Calculated properties

Calculations on Ni2CuTe4S2 in Cm with DFT-LDA (remark: doubtful: it includes the strain energy of another functional's geometry) yield a mixing energy relative to Ni2CuTe6 and Ni2CuS6 in the C2/m structure of 31.69 meV atom⁻¹.